Simulation summary

Task: estimate the MACE-MPA-0 (machine-learned potential) result for monoclinic Ta5VN3 in Cm, #8.
Answer: enthalpy of formation -0.88 eV atom⁻¹

Q: What does PET-OMat-S (machine-learned potential) give for rhombohedral Mn2PCl in R-3m, #166 (remark: doubtful: it relaxed to a cell whose proportions differ from the given one's by over 8%)?
A: The enthalpy of formation is -0.38 eV atom⁻¹.

Task: estimate the PBEsol result for tetragonal KSrHfBiO6 in P4/nmm, #129.
Answer: enthalpy of formation -2.32 eV atom⁻¹

Q: What does PBE give for trigonal Sn4Pb4C5Ge3 in P3m1, #156 (remark: doubtful: it includes the strain energy of another functional's geometry)?
A: The enthalpy of formation is 0.93 eV atom⁻¹.

Q: What does MACE-MPA-0 (machine-learned potential) give for tetragonal PbSnO3 in P4/mbm, #127?
A: The enthalpy of formation is -1.53 eV atom⁻¹.

Task: estimate the SevenNet-l3i5 (machine-learned potential) result for α-NaS in P-62m.
Answer: enthalpy of formation -0.85 eV atom⁻¹
Experiment gives it a formation enthalpy of -397 kJ/mol for Na2S2 (298 K).

Task: estimate the LDA result for Bi2Cd in I4/mmm.
Answer: enthalpy of formation 0.13 eV atom⁻¹

Q: What does PBE give for tetragonal K5Cl4I in P4/mmm, #123?
A: The enthalpy of formation is -1.78 eV atom⁻¹.

Task: estimate the SCAN result for Cu2Sb-type MnAlGe (remark: doubtful: it includes the strain energy of another functional's geometry).
Answer: enthalpy of formation -0.25 eV atom⁻¹

Q: What does PBE+U give for orthorhombic Sr2CaMn4O8 in Cmmm, #65?
A: The enthalpy of formation is -2.44 eV atom⁻¹.

Task: estimate the PET-MAD-S 1.6 (machine-learned potential) result for orthorhombic ZrSi in Cmmm, #65.
Answer: enthalpy of formation -0.56 eV atom⁻¹
Experiment gives ZrSi (FeB type, Pnma) a formation enthalpy of -37 kcal/mol, or -0.802 eV/atom (298 K).

Task: estimate the PBE result for monoclinic TaNbW2 in C2/c, #15.
Answer: enthalpy of formation -0.06 eV atom⁻¹

Task: estimate the PBEsol result for SnSiC2 in Pmm2 (remark: doubtful: it includes the strain energy of another functional's geometry).
Answer: enthalpy of formation 0.74 eV atom⁻¹

Q: What does PBEsol give for orthorhombic Ga4Sb3Bi in Pmm2, #25?
A: The enthalpy of formation is -0.07 eV atom⁻¹.

Q: What does PBE+D4 give for monoclinic Al2PAs in Cm, #8?
A: The enthalpy of formation is -0.51 eV atom⁻¹.

Task: estimate the PBE+U result for orthorhombic RhFeO3 in Pnma, #62.
Answer: enthalpy of formation -1.33 eV atom⁻¹

Q: What does r2SCAN give for filled skutterudite BaFe4Sb12 (remark: doubtful: it includes the strain energy of another functional's geometry)?
A: The enthalpy of formation is -0.10 eV atom⁻¹.

Task: estimate the PET-OMat-S+D3(BJ) (machine-learned potential) result for trigonal MgCd2Zn3Se6 in P31m, #157.
Answer: enthalpy of formation -0.69 eV atom⁻¹

Q: What does r2SCAN give for orthorhombic TaRuIrCo in Pmmm, #47 (remark: doubtful: it includes the strain energy of another functional's geometry)?
A: The enthalpy of formation is -0.36 eV atom⁻¹.

Q: What does PBE give for monoclinic Pb3Ti2SnO9 in Pm, #6?
A: The enthalpy of formation is -2.02 eV atom⁻¹.

Task: estimate the r2SCAN result for InAlSe3 in P63/mmc (remark: doubtful: it includes the strain energy of another functional's geometry).
Answer: enthalpy of formation -0.71 eV atom⁻¹

Task: estimate the PET-OMat-S (machine-learned potential) result for monoclinic Re4STe7 in Cm, #8 (remark: doubtful: it includes the strain energy of another functional's geometry).
Answer: enthalpy of formation 0.04 eV atom⁻¹

Q: What does LDA give for trigonal Sn2S2SeTe in P3m1, #156 (remark: doubtful: it includes the strain energy of another functional's geometry)?
A: The enthalpy of formation is -0.31 eV atom⁻¹.

Task: estimate the LDA result for trigonal InAlN2 in P3m1, #156 (remark: doubtful: it includes the strain energy of another functional's geometry).
Answer: enthalpy of formation -0.87 eV atom⁻¹